Calculated properties

[HISS + transition-state theory with a kT/h prefactor] Si dangling bond backed by three O close to the nitrided-SiO2/Si0.75Ge0.25(110) interface, with Si0.75Ge0.25(110) strained to match Si, 6.1 Å into the amorphous SiO2 from interface 1, total charge +1, reaction: Si-H + H on an anion → bare Si + H2 (remark: one path at one site in one model; the same calculation in HSE06 missed its lab check): log10 of the zero-point-corrected forward rate per second (at 125 °C) = 6.5, log10 of the zero-point-corrected forward rate per second (at 400 °C) = 9.3, log10 of the zero-point-corrected reverse rate per second (at 125 °C) = 10.3, log10 of the zero-point-corrected reverse rate per second (at 400 °C) = 11.6